Computed values

1. MgCd5S6 (space group Cm), -3.6% biaxial strain in the (010) plane, other dimensions held: PET-MAD-S 1.6+D3(BJ) (machine-learned potential) strain energy per atom 28.22 meV/atom, half-trace of the in-plane stress tensor (compression negative) -5.484 GPa
2. ordered Zn0.5Hg0.5TiO3 (space group #146), -1.2% [0001] uniaxial strain: PET-OMAD-S (machine-learned potential) strain energy per atom 0.718 meV/atom, longitudinal stress in uniaxial tension (+) or compression (−) -1.705 GPa
3. NaMgBN2 (space group I-4m2), -2.25% uniaxial strain along [001]: r2SCAN strain energy per atom 1.800 meV/atom, longitudinal stress in uniaxial tension (+) or compression (−) -1.660 GPa
4. MoPAs (space group #36), -2.25% biaxial (001) strain at constant perpendicular cell length: MACE-MPA-0 (machine-learned potential) strain energy per atom 18.79 meV/atom, half-trace of the in-plane stress tensor (compression negative) -9.353 GPa
5. diamond (C), strained +2.25% in shear between [001] and [110]: GFN1-xTB (tight binding) strain energy per atom 5.218 meV/atom, shear stress 13.35 GPa
6. LiCdInSe3 (space group #8), +2.4% biaxial (001) strain at constant perpendicular cell length: LDA strain energy per atom 7.947 meV/atom, half-trace of the in-plane stress tensor (compression negative) 2.047 GPa
7. ordered PbS0.25Se0.5Te0.25 (space group #160), (11-20) biaxial strain, ε = +1.5%: PBEsol strain energy per atom 3.826 meV/atom, half-trace of the in-plane stress tensor (compression negative) 1.382 GPa
8. CdZn3Te4 (space group P-4m2), -0.8% biaxial strain in the (001) plane: PBEsol strain energy per atom 0.698 meV/atom, half-trace of the in-plane stress tensor (compression negative) -0.480 GPa